{"formula": "Sr2Co(BO3)2", "sg": "C2/m", "xc": "r2SCAN+U", "Co 3d orbital occupancy per atom": 7.2, "mean energy of the filled cobalt 3d states measured from the valence band edge [eV]": -2.44, "B 2p orbital occupancy per atom": 1.0, "mean energy of the filled boron 2p states measured from the valence band edge [eV]": -4.76, "O 2p orbital occupancy per atom": 5.1, "mean energy of the filled oxygen 2p states measured from the valence band edge [eV]": -3.04}